Computed values

ZnV2O4 (Cm); r2SCAN+U; electrons per atom (filled shells, Zn 3d): 9.9; band centre from the valence band top (filled shells, Zn 3d): -6.02 eV; electrons per atom (filled shells, V 3d): 3.1; band centre from the valence band top (filled shells, V 3d): -2.55 eV; electrons per atom (filled shells, O 2p): 5.1; band centre from the valence band top (filled shells, O 2p): -4.66 eV
Tm3Ir (Pnma); r²SCAN; electrons per atom (filled shells, Tm 5d): 2.0; band centre from the Fermi level (filled shells, Tm 5d): -2.01 eV; electrons per atom (filled shells, Ir 5d): 8.1; band centre from the Fermi level (filled shells, Ir 5d): -3.04 eV
La3ZnSn3 (C2/m); r²SCAN; electrons per atom (filled shells, La 5d): 2.2; band centre from the Fermi level (filled shells, La 5d): -1.76 eV; electrons per atom (filled shells, La 4f): 0.1; band centre from the Fermi level (filled shells, La 4f): -1.42 eV; electrons per atom (filled shells, Zn 3d): 9.9; band centre from the Fermi level (filled shells, Zn 3d): -7.57 eV
Rh2GeP (Pmc21); r²SCAN; electrons per atom (filled shells, Rh 4d): 8.3; band centre from the Fermi level (filled shells, Rh 4d): -3.36 eV; electrons per atom (filled shells, Ge 4s): 1.4; band centre from the Fermi level (filled shells, Ge 4s): -9.43 eV; electrons per atom (filled shells, Ge 4p): 2.6; band centre from the Fermi level (filled shells, Ge 4p): -4.26 eV
Zr4GeAs (P4/mcc); r²SCAN; electrons per atom (filled shells, As 4s): 1.5; band centre from the Fermi level (filled shells, As 4s): -12.13 eV; electrons per atom (filled shells, As 4p): 3.6; band centre from the Fermi level (filled shells, As 4p): -4.34 eV
SrLa4Pd4 (I4/m); r²SCAN; electrons per atom (filled shells, La 5d): 2.0; band centre from the Fermi level (filled shells, La 5d): -2.12 eV; electrons per atom (filled shells, La 4f): 0.2; band centre from the Fermi level (filled shells, La 4f): -2.45 eV; electrons per atom (filled shells, Pd 4d): 9.3; band centre from the Fermi level (filled shells, Pd 4d): -3.61 eV
Ca2Rh4Ge3Sb (P-4m2); r²SCAN; electrons per atom (filled shells, Sb 5s): 1.5; band centre from the Fermi level (filled shells, Sb 5s): -10.46 eV; electrons per atom (filled shells, Sb 5p): 3.4; band centre from the Fermi level (filled shells, Sb 5p): -4.18 eV
Tl2MoCl2F4 (C2/m); r2SCAN+U; electrons per atom (filled shells, Cl 3p): 5.4; band centre from the valence band top (filled shells, Cl 3p): -2.34 eV; electrons per atom (filled shells, F 2p): 5.5; band centre from the valence band top (filled shells, F 2p): -4.14 eV
Sc3PtAuIn3 (P-6); r²SCAN; electrons per atom (filled shells, In 5s): 1.2; band centre from the Fermi level (filled shells, In 5s): -5.86 eV; electrons per atom (filled shells, In 5p): 2.4; band centre from the Fermi level (filled shells, In 5p): -2.83 eV
CH5N5O (Fdd2); r2SCAN+rVV10; electrons per atom (filled shells, C 2p): 1.9; band centre from the valence band top (filled shells, C 2p): -6.57 eV; electrons per atom (filled shells, H 1s): 0.5; band centre from the valence band top (filled shells, H 1s): -7.80 eV; electrons per atom (filled shells, O 2p): 4.8; band centre from the valence band top (filled shells, O 2p): -3.15 eV
FePd8Ag2 (C2/m); r²SCAN; electrons per atom (filled shells, Fe 3d): 6.3; band centre from the Fermi level (filled shells, Fe 3d): -4.14 eV; electrons per atom (filled shells, Pd 4d): 9.4; band centre from the Fermi level (filled shells, Pd 4d): -2.50 eV; electrons per atom (filled shells, Ag 4d): 9.8; band centre from the Fermi level (filled shells, Ag 4d): -4.33 eV
Cu2Mn(PO4)2 (P1); r2SCAN+U; electrons per atom (filled shells, O 2p): 5.1; band centre from the valence band top (filled shells, O 2p): -4.14 eV
ZnGaAl3 (P21/m); r²SCAN; electrons per atom (filled shells, Zn 3d): 9.9; band centre from the Fermi level (filled shells, Zn 3d): -7.97 eV; electrons per atom (filled shells, Ga 4s): 1.2; band centre from the Fermi level (filled shells, Ga 4s): -5.78 eV; electrons per atom (filled shells, Ga 4p): 2.2; band centre from the Fermi level (filled shells, Ga 4p): -4.18 eV
CaGa2Al2 (P4/nmm); r²SCAN; electrons per atom (filled shells, Ga 4s): 1.1; band centre from the Fermi level (filled shells, Ga 4s): -6.98 eV; electrons per atom (filled shells, Ga 4p): 2.6; band centre from the Fermi level (filled shells, Ga 4p): -3.38 eV; electrons per atom (filled shells, Al 3p): 2.2; band centre from the Fermi level (filled shells, Al 3p): -3.93 eV
La4SnSbSe2 (P2/m); r2SCAN+rVV10; electrons per atom (filled shells, Se 4p): 4.5; band centre from the Fermi level (filled shells, Se 4p): -4.09 eV
La3Ge7 (Cmmm); r²SCAN; electrons per atom (filled shells, La 5d): 2.3; band centre from the Fermi level (filled shells, La 5d): -2.70 eV; electrons per atom (filled shells, La 4f): 0.2; band centre from the Fermi level (filled shells, La 4f): -1.39 eV; electrons per atom (filled shells, Ge 4s): 1.5; band centre from the Fermi level (filled shells, Ge 4s): -7.90 eV